Simulation summary

When Fe₃Ni₁₂Ga (space group P4/mmm, #123) is calculated with DFT (r2SCAN), the elastic stiffness constant C11 is 294 GPa, the elastic stiffness constant C12 is 166 GPa, the elastic stiffness constant C13 is 166 GPa, the elastic stiffness constant C33 is 290 GPa, the elastic stiffness constant C44 is 143 GPa and the elastic stiffness constant C66 is 146 GPa.
We ran DFT (r2SCAN) on SnRuSbO₆ (space group P4₂nm, #102) and found that its elastic stiffness constant C11 is 273 GPa, its elastic stiffness constant C12 is 198 GPa, its elastic stiffness constant C13 is 157 GPa, its elastic stiffness constant C33 is 471 GPa, its elastic stiffness constant C44 is 90.4 GPa and its elastic stiffness constant C66 is 217 GPa.
When Sn₅S₆ (space group C2/m, #12) is calculated with r2SCAN+rVV10, the elastic stiffness constant C11 is 64.9 GPa, the elastic stiffness constant C12 is 32.8 GPa, the elastic stiffness constant C13 is 27.6 GPa, the elastic stiffness constant C22 is 77.0 GPa, the elastic stiffness constant C23 is 37.0 GPa and the elastic stiffness constant C33 is 61.1 GPa.
When C₁₂H₂₀N₄O₁₂P₄ (space group P1̄, #2) is calculated with r2SCAN+rVV10, the elastic stiffness constant C11 is 47.5 GPa, the elastic stiffness constant C12 is 16.2 GPa, the elastic stiffness constant C13 is 26.9 GPa, the elastic stiffness constant C22 is 33.8 GPa, the elastic stiffness constant C23 is 17.0 GPa and the elastic stiffness constant C33 is 33.6 GPa.
We ran DFT (r2SCAN) on Sm₂OS₂ (space group P2₁/c, #14) and found that its elastic stiffness constant C44 is 46.9 GPa, its elastic stiffness constant C55 is 36.1 GPa, its elastic stiffness constant C66 is 53.9 GPa, its elastic stiffness constant C15 is -10.4 GPa, its elastic stiffness constant C25 is -1.8 GPa and its elastic stiffness constant C35 is -4.5 GPa.
When Au₄In₃Sn₂Sb (space group P3m1, #156) is calculated with DFT (r2SCAN), the elastic stiffness constant C11 is 96.4 GPa, the elastic stiffness constant C12 is 75.0 GPa, the elastic stiffness constant C13 is 58.8 GPa, the elastic stiffness constant C33 is 123 GPa, the elastic stiffness constant C44 is 16.4 GPa and the elastic stiffness constant C14 is 1.4 GPa.
When AgZn3Al4 (space group C2/m) is calculated with DFT (r2SCAN), the elastic stiffness constant C44 is 36.0 GPa, the elastic stiffness constant C55 is 28.2 GPa, the elastic stiffness constant C66 is 14.5 GPa, the elastic stiffness constant C15 is -0.4 GPa, the elastic stiffness constant C25 is 3.7 GPa and the elastic stiffness constant C35 is -8.0 GPa.
We ran DFT (r2SCAN) on SnNbS2 (space group P63/mmc) and found that its elastic stiffness constant C11 is 154 GPa, its elastic stiffness constant C12 is 51.8 GPa, its elastic stiffness constant C13 is 21.4 GPa, its elastic stiffness constant C33 is 190 GPa and its elastic stiffness constant C44 is 11.9 GPa.
When SrPt₃O₆ (space group Cmmm, #65) is calculated with DFT (r2SCAN), the elastic stiffness constant C11 is 370 GPa, the elastic stiffness constant C12 is 190 GPa, the elastic stiffness constant C13 is 113 GPa, the elastic stiffness constant C22 is 314 GPa, the elastic stiffness constant C23 is 136 GPa and the elastic stiffness constant C33 is 278 GPa.
We ran r2SCAN+rVV10 on Zr3Sn2S8 (space group C2/m) and found that its elastic stiffness constant C11 is 78.1 GPa, its elastic stiffness constant C12 is 24.8 GPa, its elastic stiffness constant C13 is 35.2 GPa, its elastic stiffness constant C22 is 95.2 GPa, its elastic stiffness constant C23 is 42.5 GPa and its elastic stiffness constant C33 is 88.0 GPa.
When BaPd₂Ga₂ (space group C2/c, #15) is calculated with DFT (r2SCAN), the elastic stiffness constant C44 is 22.8 GPa, the elastic stiffness constant C55 is 15.7 GPa, the elastic stiffness constant C66 is 14.8 GPa, the elastic stiffness constant C15 is 0.7 GPa, the elastic stiffness constant C25 is 2.2 GPa and the elastic stiffness constant C35 is 1.2 GPa.
We ran r2SCAN+rVV10 on Sr₄Rh₂CuZn (space group P6̄m2, #187) and found that its elastic stiffness constant C11 is 71.4 GPa, its elastic stiffness constant C12 is 35.0 GPa, its elastic stiffness constant C13 is 9.5 GPa, its elastic stiffness constant C33 is 35.6 GPa and its elastic stiffness constant C44 is 3.8 GPa.
When Ag(BF₄)₂ (space group C2/m, #12) is calculated with r2SCAN+rVV10 (remark: elastically unstable), the elastic stiffness constant C11 is 67.0 GPa, the elastic stiffness constant C12 is 28.6 GPa, the elastic stiffness constant C13 is 17.7 GPa, the elastic stiffness constant C22 is 102 GPa, the elastic stiffness constant C23 is 26.7 GPa and the elastic stiffness constant C33 is 28.6 GPa.
We ran DFT (r2SCAN) on Ba3InB9O18 (space group P63/m) and found that its elastic stiffness constant C11 is 173 GPa, its elastic stiffness constant C12 is 58.2 GPa, its elastic stiffness constant C13 is 29.8 GPa, its elastic stiffness constant C33 is 63.5 GPa and its elastic stiffness constant C44 is 18.7 GPa.
We ran DFT (r2SCAN) on Ba₄TiN₄ (space group P1̄, #2) and found that its elastic stiffness constant C24 is 5.5 GPa, its elastic stiffness constant C25 is 17.8 GPa, its elastic stiffness constant C26 is 7.7 GPa, its elastic stiffness constant C34 is -13.7 GPa, its elastic stiffness constant C35 is -3.1 GPa and its elastic stiffness constant C36 is 9.2 GPa.
We ran DFT (r2SCAN) on Sc₄RhZn₂In (space group R3̄m, #166) and found that its elastic stiffness constant C11 is 155 GPa, its elastic stiffness constant C12 is 71.8 GPa, its elastic stiffness constant C13 is 45.7 GPa, its elastic stiffness constant C33 is 190 GPa, its elastic stiffness constant C44 is 40.3 GPa and its elastic stiffness constant C14 is -14.8 GPa.
We ran DFT (r2SCAN) on Ni₂AgZn₃ (space group P4/mmm, #123) and found that its elastic stiffness constant C11 is 216 GPa, its elastic stiffness constant C12 is 81.5 GPa, its elastic stiffness constant C13 is 126 GPa, its elastic stiffness constant C33 is 150 GPa, its elastic stiffness constant C44 is 71.7 GPa and its elastic stiffness constant C66 is 52.6 GPa.
When C16H10O10Zn2 (space group P-1) is calculated with r2SCAN+rVV10, the elastic stiffness constant C44 is 15.7 GPa, the elastic stiffness constant C55 is 26.2 GPa, the elastic stiffness constant C66 is 14.2 GPa, the elastic stiffness constant C14 is -4.3 GPa, the elastic stiffness constant C15 is 11.8 GPa and the elastic stiffness constant C16 is -7.5 GPa.
When Ni2MnS4 (space group Imma) is calculated with DFT (r2SCAN), the elastic stiffness constant C44 is 48.2 GPa, the elastic stiffness constant C55 is 43.9 GPa and the elastic stiffness constant C66 is 39.7 GPa.
When BaAgInP₂ (space group C2/m, #12) is calculated with r2SCAN+rVV10 (remark: elastically unstable), the elastic stiffness constant C46 is 1.4 GPa.
We ran DFT (r2SCAN) on Cu3Nb2O8 (space group P-1) and found that its elastic stiffness constant C11 is 245 GPa, its elastic stiffness constant C12 is 119 GPa, its elastic stiffness constant C13 is 103 GPa, its elastic stiffness constant C22 is 245 GPa, its elastic stiffness constant C23 is 81.2 GPa and its elastic stiffness constant C33 is 143 GPa.
When Mg₇(PO₄)₂(OH)₈ (space group P2₁/c, #14) is calculated with DFT (r2SCAN), the elastic stiffness constant C44 is 53.2 GPa, the elastic stiffness constant C55 is 48.9 GPa, the elastic stiffness constant C66 is 65.3 GPa, the elastic stiffness constant C15 is -8.6 GPa, the elastic stiffness constant C25 is -8.7 GPa and the elastic stiffness constant C35 is -19.3 GPa.
When Mn₂IrGa (space group P4/mmm, #123) is calculated with DFT (r2SCAN), the elastic stiffness constant C11 is 209 GPa, the elastic stiffness constant C12 is 140 GPa, the elastic stiffness constant C13 is 114 GPa, the elastic stiffness constant C33 is 254 GPa, the elastic stiffness constant C44 is 110 GPa and the elastic stiffness constant C66 is 74.0 GPa.
We ran DFT (r2SCAN) on Sc₂InSi (space group P2₁/m, #11) and found that its elastic stiffness constant C44 is 80.0 GPa, its elastic stiffness constant C55 is 45.2 GPa, its elastic stiffness constant C66 is 42.8 GPa, its elastic stiffness constant C15 is -21.6 GPa, its elastic stiffness constant C25 is 8.6 GPa and its elastic stiffness constant C35 is 7.5 GPa.